Computed values

At the B1WC level, CdLi₂I₄ (space group P4̄2m) (biaxially strained by -1.2% in the (001) plane) shows a calculated band gap Eg of 3.56 eV.

At the HSE06 hybrid DFT level, Al₈P₅Sb₃ (space group Pm) shows a calculated band gap Eg of 1.06 eV.

At the DD-r2SCANH level, ZrSc₂SrO₆ (space group P3̄m1) shows a calculated band gap Eg of 5.80 eV.

At the HISS level, V₂O (space group P3̄m1) shows a calculated band gap Eg of 0.00 eV.

According to r2SCAN+SOC, In₂LiAuO₄ (space group P6̄m2) (P = 4 GPa) (remark: doubtful: the gap is so narrow that the bands may be crossed or inverted) has a calculated band gap Eg of 0.08 eV.

At the r2SCAN+D3(BJ) level, AlHgSF (space group P3m1) shows a calculated band gap Eg of 1.51 eV.

According to HSE06 hybrid DFT, Sn₂Pt (space group Pnnm) has a calculated band gap Eg of 0.00 eV.

According to HSE06 hybrid DFT, CdNa₂I₄ (space group I4̄2m) has a calculated band gap Eg of 4.23 eV.

In experiments on Ga2O3 (C2/m), the band gap is 4.98 eV. According to WC, Ga2O3 (space group Pbcn) has a calculated band gap Eg of 2.52 eV.

At the HSE12s level, GaWS₄ (space group C2/m) shows a calculated band gap Eg of 0.49 eV.

At the r2SCAN meta-GGA level, Zn2PBr (space group P-4m2) shows a calculated band gap Eg of 1.96 eV.

At the HSE06 hybrid DFT level, W₃NbCN₃ (space group P6̄m2) shows a calculated band gap Eg of 0.00 eV.

At the HSE06+D3(BJ) level, BiSbOS₂ (space group P4/nmm) ((001) in-plane biaxial strain of +3%, no out-of-plane cell relaxation) shows a calculated band gap Eg of 0.69 eV.

According to LDA (VWN), Pt₃PdHf₄Ge₄ (space group P4̄3m) (with the lattice vectors of Ti₄PdPt₃Ge₄) has a calculated band gap Eg of 1.05 eV.

According to r2SCAN meta-GGA, Ge3Si (space group P-4m2) (at 2 GPa) has a calculated band gap Eg of 0.63 eV.

According to TM, PtCu₂Ti (space group P4mm) has a calculated band gap Eg of 0.00 eV.